First-principles data

WMo2AlN4 [P3m1], (11-20) surface, 7.4 Å film
functional: TM
remark: doubtful: it includes the strain energy of another functional's geometry
surface energy: 1.62 J/m²

SnSi11 [P31m, trigonal], neutral silicon vacancy (site 5 of 5), Si-rich limit, 36-atom supercell
functional: MACE-MPA-0 (machine-learned potential)
formation energy: 2.77 eV

Ta2AlC MAX phase(11-20) [P6_3/mmc, hexagonal], film thickness 7.7 Å
functional: hybrid DFT (HSE06)
remark: doubtful: it includes the strain energy of another functional's geometry
surface energy: 3.08 J/m²

Pt2AuTe3(0001) [P-3m1, trigonal], film thickness 15.3 Å
functional: SOGGA
work function: 4.78 eV

MnHfAs2 [P-3m1, trigonal]
functional: DFT (r2SCAN)
density of states within about 0.4 eV of the Fermi level: 0.328 states/eV per atom
spin polarisation near the Fermi level: 2.48 %
largest spin moment on one atom: 4.124 μB

Au32Al15Ge [I4/mmm, tetragonal]
functional: DFT (r2SCAN)
lattice constant a: 9.502 Å
lattice constant c: 17.54 Å

TaMoSe4, neutral molybdenum on the tantalum site in a sheet, 36-atom supercell, referenced to the pure elements
functional: DFT (r2SCAN)
formation energy: 0.49 eV

Ti2ZnAl [P4/mmm]
functional: HISS
density of states within about 0.4 eV of the Fermi level: 0.635 states/eV per atom

NaCu3ZrTe2S2 [Cmm2]
functional: DFT (PBEsol)
bulk modulus: 44 GPa

barium metaplumbate [Imma, orthorhombic], neutral lead on the barium site, 30-atom supercell, referenced to the pure elements
functional: DFT (r2SCAN)
formation energy: 4.35 eV

CsBr [P63/mmc]
functional: MS2
theoretical band gap: 4.59 eV
experimental value: CsBr (CsCl type, Pm-3m): band gap = 7.3 eV (mostly low-temperature values)

La2Ni3Si2, thin film exposing the (001) face, thickness t ≈ 12 Å (ordered-cell indices), Pd substitution at the outermost Ni sites
functional: DFT (r2SCAN)
work function: 3.86 eV

CaLaAgSe3 [P2_1/m, monoclinic]
functional: SCAN0
theoretical widest gap near the Fermi level: 2.528 eV
theoretical gap between filled and empty levels: 2.528 eV

Sc3RuPt2, thin film exposing the (10-10) face, thickness ≈ 12 Å, indexed as {211} in the underlying cubic cell, Ir substituted for the outermost Pt
functional: rVV10
work function: 3.85 eV

Ca2SF2, (11-20) film, about 10 Å thick (on the ordered crystal's own axes)
functional: HSEsol
theoretical band gap: 4.00 eV

CaRuCuSi2, (100) film, about 8 Å thick, with Sr for the outermost Ca
functional: HSE12s
theoretical band gap: 0.00 eV

SnGeSe3 [P2_1/c, monoclinic]
functional: HSE12s
theoretical band gap: 1.46 eV

Mg2Cu3Ge [R-3m], neutral Ge vacancy, 24-atom cell
functional: mBEEF
density of states within about 0.4 eV of the Fermi level: 0.315 states/eV per atom

TiTaW2 [P-3m1]
functional: hybrid DFT (HSE06)
density of states within about 0.4 eV of the Fermi level: 0.817 states/eV per atom

CaTi2O4-type magnesium aluminate, magnesium-site silver, 1-in-10 replacement
functional: hybrid DFT (HSE06)
lattice constant a: 2.781 Å
lattice constant b: 9.187 Å
lattice constant c: 9.406 Å
mean distance from the doped site to its 6 nearest neighbours: 2.241 Å
change in volume per atom: 1.133 %

BaSbAs [P21/m], (010) surface, 4.3 Å film
functional: hybrid DFT (HSE06)
remark: doubtful: it includes the strain energy of another functional's geometry
surface energy: 0.47 J/m²

Ga4SnSb2Te [I-42m, tetragonal], tellurium-site chlorine, 1-in-4 replacement
functional: hybrid DFT (HSE06)
theoretical widest gap near the Fermi level: 0.521 eV
theoretical gap between filled and empty levels: 0.000 eV

Ca4MgTe4S [Immm, orthorhombic]
functional: optB88-vdW
remark: doubtful: the cell and its end members may not have kept one structure
energy of mixing from Ca4MgS5 and Ca4MgTe5 in the Immm structure: 33.94 meV/atom

Pb4Sn2S2TeSe3 [Amm2, orthorhombic]
functional: DFT (PBEsol)
remark: doubtful: the cells may differ in a second way, such as a distortion that only some of them made, so their differences needn't come from the stated change
theoretical band gap: 0.27 eV